DFT results

ZnIn2CrCl6 in Cm
functional: r²SCAN+U+rVV10
splitting between the top valence band and the next same-spin band: 0.51 eV

Cu3AuF8 in P-1
functional: r²SCAN
splitting between the top valence band and the next same-spin band: 0.51 eV

TlSnVBr6 in P312
functional: r²SCAN+U+rVV10
splitting between the top valence band and the next same-spin band: 0.10 eV

PtRuO4 in P2_1/c
functional: r²SCAN
splitting between the top valence band and the next same-spin band: 0.00 eV

V2Te9 in C2/c
functional: r²SCAN+rVV10
splitting between the top valence band and the next same-spin band: 0.00 eV

NaTlReCl6 in P-31c
functional: r²SCAN+rVV10
splitting between the top valence band and the next same-spin band: 0.00 eV

Na4VO4 in P-1
functional: r²SCAN+U
splitting between the top valence band and the next same-spin band: 0.00 eV

Cs2PuI2Cl4 in C2/m
functional: r²SCAN+rVV10
splitting between the top valence band and the next same-spin band: 0.16 eV

MgNiNpO6 in C2/c
functional: r²SCAN+U
splitting between the top valence band and the next same-spin band: 0.11 eV

MgFe4(PO4)4 in Pm
functional: r²SCAN+U
splitting between the top valence band and the next same-spin band: 0.78 eV
separation of the valence-band edges of the two spin channels: 1.07 eV

CrV2O6 in P-1
functional: r²SCAN+U
splitting between the top valence band and the next same-spin band: 0.03 eV

MnCmGe2O7 in Cmme
functional: r²SCAN+U
splitting between the top valence band and the next same-spin band: 0.00 eV